Calculated properties

According to Tersoff (force field), zinc-blende SiGe (F4̄3m) (+1.5% uniaxial strain along [110]) has a volume of 21.5 Å³ per atom.

According to SevenNet-0 (machine-learned potential), Ga₂Al₃O₈ (C2/m) has a volume of 10.1 Å³ per atom.

According to PBEsol, dihafnium silicide (I4/mcm) (+1% uniaxial strain along [110]) has a volume of 18.3 Å³ per atom.

According to rVV10, Sn3PtS4Se4 (P3m1) has a volume of 23.9 Å³ per atom.